Computed values

Crystal; Symmetry; Case; Theory; Remark; Result
Al3N4Y; #8; Sn incorporated on the Al sublattice, an ordered alloy, on the 2a site with 4 N neighbours at a mean 1.96 Å; hybrid DFT (HSE06); -; "nearest-neighbor Sn-N distance (charge state +1) 2.07 Å; off-centre displacement of the Sn atom at charge +1 0.05 Å; nearest-neighbor Sn-N distance (charge state -1) 2.18 Å; off-centre displacement of the Sn atom at charge -1 0.15 Å"
Si2ON2; Cmc21; Sn on Si's site; DD-RSH-CAM; this charge state isn't settled; "nearest-neighbor Sn-N distance (charge state -4) 2.17 Å; off-centre displacement of the Sn atom at charge -4 1.50 Å"
ordered Ga0.125Al0.875N; #8; Sn incorporated on the Ga sublattice, an ordered alloy; hybrid DFT (HSE06); -; "nearest-neighbor Sn-N distance (charge state -1) 2.13 Å; off-centre displacement of the Sn atom at charge -1 0.07 Å"
wurtzite aluminum nitride; #186; Sn incorporated on the Al sublattice; hybrid DFT (HSE06); -; "nearest-neighbor Sn-N distance (charge state +1) 2.01 Å; off-centre displacement of the Sn atom at charge +1 0.01 Å; nearest-neighbor Sn-N distance (charge state -1) 2.14 Å; off-centre displacement of the Sn atom at charge -1 0.08 Å"
β-silicon nitride; #176; Sn incorporated on the Si sublattice; hybrid DFT (HSE06); -; "nearest-neighbor Sn-N distance (charge state 0) 1.96 Å; off-centre displacement of the Sn atom at charge 0 0.08 Å; nearest-neighbor Sn-N distance (charge state -2) 2.11 Å; off-centre displacement of the Sn atom at charge -2 1.80 Å"